First-principles data

Ti5In4Al (P4/mmm), double counting: fixed, bands: r2scan, kelvin: 600
functional: r2SCAN+DMFT at 600 K with a fixed double counting
proportion of states on the magnetic ions at the poorer edge of the DMFT band gap, defined as 0 if the gap is absent or set by a broad band: 0.00 %

Co2CrAl (Fm-3m), j: 0.3, double counting: fixed, bands: r2scan, kelvin: 600
functional: r2SCAN+DMFT at 600 K with J = 0.3 eV and a fixed double counting
proportion of states on the magnetic ions at the poorer edge of the DMFT band gap, defined as 0 if the gap is absent or set by a broad band: 0.00 %